Simulation summary

InAl$_{2}$P$_{3}$ (I$\bar{4}$m2, #119) by DFT (LDA) => theoretical band gap 1.45 eV
KTlS (P3m1, #156) by DFT-PBEsol => hole conductivity effective mass (directional harmonic mean) 1.049 m0, Hill-averaged shear modulus G$_{H}$ 8.57 GPa, Young's modulus E in the Hill approximation 22.18 GPa, C11 31.05 GPa, C12 10.52 GPa